MgCdTe2 (P-4m2); HSE06; magnetic moment: 0.00 Bohr magnetons per atom
Sc2TaReC4 (Immm, no. 71); PBE; magnetic moment: 0.00 Bohr magnetons per atom